DFT results

alpha-Al2O3 in R-3c, Ga on Al's site next to Mg on Al's site, charge 0, spin 1/2, about C1 symmetry, nucleus: O with 2 Al at 1.84 to 1.95 Å and 1 Mg at 2.02 Å, with the most spin
functional: HSE06
p-projected spin magnetization within the atom's PAW sphere: 0.586 electrons

baddeleyite-type hafnia, indium–titanium complex (InHf–TiHf), charge 0, spin 1/2, about C1 symmetry, nucleus: O with 1 Ti at 1.89 Å and 2 Hf at 2.15 to 2.19 Å, 2.59 Å from the atom with the most spin
functional: HSE06
remark: a lower, rearranged state exists
p-projected spin magnetization within the atom's PAW sphere: 0.068 electrons